ZrSiO$_{4}$ (I4$_{1}$/amd, no. 141), La$_{Zr}$ center; r²SCAN; minimum La–O interatomic distance in charge state 0 2.29 Å; off-centre displacement of the La atom at charge 0 0.03 Å